{"formula": "Al1 Ga1 N2", "sg": "No. 123", "xc": "HSE", "remark": "doubtful: it includes the strain energy of another functional's geometry", "enthalpy of mixing ΔH_mix from the Fm-3m end members AlN and GaN [meV per atom]": 37.38}